First-principles data

Crystal  Symmetry  System  experimental value  Functional  Remark  Result
NiAs-type ScTe  -  -2.4% strain along the [11-20] axis, no transverse cell relaxation  -  DFT (r2SCAN)  -  density of electronic states g(E) within roughly 0.2 eV on either side of the Fermi level 0.751 states/eV per atom; total energy per atom referenced to zero strain 4.721 meV/atom; uniaxial stress (+ tensile, − compressive) -2.523 GPa
tetragonal FeO4Rh  I41md  -  -  DFT (LDA)  -  magnetic moment 0.00 μB/atom
rhombohedral Ca2ClN  R-3m  -  -  DFT-PBEsol  -  static k value 13.4
rhombohedral AsLuO3  R3m  -  -  DFT-PBEsol  -  heat of formation -2.41 eV per atom
TlKS  Pnma  -  -  SCAN  -  electron effective mass 0.56 m₀
hexagonal AlGaO7Zn4  P63/mmc  -3% isotropic strain within the (0001) plane  -  DFT (r2SCAN)  -  calculated bandgap 1.62 eV
W3ZrS7Te  P3m1  -  -  rev-vdW-DF2  -  V/N 19.7 Å³ per atom
trigonal As2Au2BaPb  P-3m1  -  -  DFT-PBEsol  -  calculated bandgap 0.00 eV
monoclinic MoNbSe8Ti2  Cm  -  -  DFT (r2SCAN)  -  calculated bandgap 0.00 eV
HfN  P63/mmc  started as P63/mmc  -  hybrid DFT (HSE06)  doubtful  average v_F 8.090 10⁵ m/s
orthorhombic Co2PdPt  Pmmm  -  -  DFT-PBEsol  -  M_orb for the most magnetic atomic species 0.078 Bohr magnetons; Poisson's ratio ν_H in the Hill approximation 0.288; polycrystalline longitudinal sound velocity 5.306 km/s; S-wave velocity of the polycrystalline material 2.896 km/s; θ_D from elastic constants 411.1 K
SnZnSe2  -  sheet  -  HSE06@PBE  -  calculated bandgap 2.06 eV
rhombohedral K2MgP2Rb2  R-3m  in the Rb2K2CdP2 lattice  -  M06-2X  -  calculated bandgap 2.56 eV
monoclinic HfPbRb2Se4  P2/m  -  -  DFT (LDA)  -  V/N 28.7 Å³ per atom
trigonal B2F8Sr  P-3m1  -  B2F8Sr (phase not stated): formation enthalpy -921 kcal/mol (298 K)  r²SCAN+rVV10  -  heat of formation -3.46 eV per atom
Al3PAs2  P-3m1  -  -  rVV10  -  density of electronic states g(E) within roughly 0.2 eV on either side of the Fermi level 0.402 states/eV per atom